HISS + one-dimensional multiphonon theory with HSE06 coupling gives a defect pair of substitutional Al and substitutional Al in diamond-cubic Ge (total spin moment of 0 μB in the 0 charge state and 1 μB in the -1 charge state) (remark: a lower electronic state was found; the pair isn't bound at some charges; the carrier changes its orbital on the way; from an extrapolated curve; such values missed their lab check badly, and real capture can be far faster) an electron-capture cross section of the 0 charge state at 300 K, direct multiphonon process of 5.7e-20 cm².
B3LYP-D4/C-PCM with no outer waters predicts that [CuBr₂]− in water (linear singlet complex) has a maximum harmonic vibrational wavenumber of 310 cm⁻¹.
DD-PBE0 on HSE06 geometries predicts that Fe on Ti's site in rutile TiO2 (P42/mnm) (charge -1, spin 5/2, about D2h symmetry, nucleus: O with 3 Ti at 1.95 to 1.98 Å, 4.52 Å from the atom with the most spin, mean of 2 alike) has an a_iso(¹⁷O) of -0.26 MHz, a ¹⁷O anisotropic hfi parameter (A∥ − a)/2 of -0.18 MHz, a ¹⁷O quadrupole coupling constant of 1.40 MHz and a ∫(ρ↑ − ρ↓) dV over the atom's Voronoi cell of 0.003 electrons.
rev-vdW-DF2 predicts that the band of the bend of OH bonded to Si (one mode per cell) at the reacting site before the step Hf-O-H* + GaMe3 → Hf-O-GaMe2* + CH4 (earlier: HfCl4 binds at O-H and loses Cl as HCl, then H2O replaces the grafted group's Cl with OH, releasing HCl (three times)) on hydroxylated α-cristobalite SiO₂(101) (single silanols, 4.9 OH/nm²) (slab model with a cell area of 1.6 nm²) (remark: not checked against measurements) has an infrared intensity per cell for polarization perpendicular to the surface of 25 km/mol.